First-principles data

Compound & Symmetry & System & Method & Distance from Cr to O (the 2 nearest O) [Å] & Stretching force constant between Cr and O (the 2 nearest O) [eV/Å²] & Distance from Cr to O (the 3rd to 6th nearest O) [Å] & Stretching force constant between Cr and O (the 3rd to 6th nearest O) [eV/Å²] \\
\hline
MgO & Fm$\bar{3}$m, cubic & substitutional Cr impurity at the Mg site, charge-neutral, N↑ − N↓ = 4 & r²SCAN & 2.06 & 4.7 & 2.19 & 2.7 \\